Simulation summary

With r2SCAN molecular dynamics, we obtain for the recoil ejection of OSiCl3 from the surface of Cl-substituted α-quartz SiO2(0001) (9.7 geminal silanols nm⁻² before, 9.7 nm⁻² OH → Cl) (kick along the outward normal to the group OSiCl3 as a whole, which has 1 O-Si bond to the surface and whose O lies 2.95 Å below the highest atom, 1.44 nm² cell at 0 K, one trajectory after a recoil of 21.11 eV) a maximum atomic displacement in the slab as the OSiCl3 clears the surface of 1.34 Å.